Calculated properties

Formula	Space group	Case	Theory	Remark	Defect–dislocation binding energy at EF = EV + 0.9 eV, positive for attraction [eV]	Defect–dislocation binding energy at EF = EV + 3.58 eV, positive for attraction [eV]
Al1 N1	P6_3mc, no. 186	N_i at the core of the mixed threading dislocation with b = 1/3⟨11-23⟩, Burgers vector 1/3⟨11-23⟩, line along [0001], glide plane (1-100), lowest core structure found, one defect per 10.0 Å of line	r²SCAN	this method missed its lab check in Si; the core shifts or is rebuilt, so it depends on the defects' spacing; may not be converged with the cell's size	3.77	5.22